ZrNbAl4 (#216) / rSCAN / volume: 16.6 Å³ per atom
HgPb3Sn2Te6 (#12) / HSE06 / theoretical band gap: 0.00 eV
NaAgHgSiSeTe3 (#1) / PBEsol (remark: doubtful) / hole mass (harmonic mean over directions): 0.722 m_e
Ba3As2P4N8O6 (#2), -2.4% uniaxial strain along [001] / r2SCAN+SOC / energy relative to the unstrained cell: 4.071 meV/atom / uniaxial stress, positive in tension: -3.935 GPa
YAlCO (#186) / MS-B86bl / hole mass (harmonic mean over directions): 0.608 m_e
Rb3KN4F2 (Cm) / HSE06 / density of states within about 0.4 eV of the Fermi level: 0.341 states/eV per atom / energy of mixing from K2N2F and Rb2N2F in the C2/m structure: 3.057 meV/atom
LiZrRhPb (#216) / PET-MAD-S 1.6 (machine-learned potential) / longitudinal speed of sound in a polycrystal: 4.109 km/s / transverse speed of sound in a polycrystal: 1.994 km/s / elastic Debye temperature: 257.0 K
Mn2FeSi (F-43m) / PBEsol+DMFT (remark: not the ground state) / theoretical band gap: 0.00 eV
TiPdZnIn (#216) / BEEF-vdW / volume: 17.1 Å³ per atom
Pb2Ge3C (#8), at 4 GPa / r2SCAN / longest distance from Ge to its first shell of neighbours: 2.696 Å / change in volume: -5.562 %
Ra3Sr2CaSe3Te3 (#8) / PBEsol (remark: doubtful) / mean electron effective mass: 0.38 electron masses
CdZn2In2O6 (R3m), +3% biaxial strain in the (11-20) plane / PBEsol / mean in-plane stress, positive in tension: 5.181 GPa